At the EAM (force field) level, Ti$_3$Co$_4$Al (P4/mmm) shows a cell volume per atom of 14 Å^3/atom.

According to HISS, C$_3$H$_3$BrN$_2$O$_3$ (P2$_1$/m) ((001) biaxial strain, ε = +0.5%) has a calculated min. direct gap of 4.707 eV.

At the HSE12 level, BaInVF6 (P3m1) (spins 120° spiral) shows a calculated E$_{gap}$ of 3.7 eV.

At the EAM (force field) level, W$_2$CoPt$_4$Cu (P4/mmm) shows an elastic modulus C$_{44}$ of 85.65 GPa, a polycrystalline Poisson's ratio ν (Hill average) of 0.391, a longitudinal wave velocity of the polycrystalline aggregate of 4.101 km/s, an aggregate shear-wave velocity V$_S$ of 1.737 km/s and a Debye temperature from elastic constants of 239.2 K.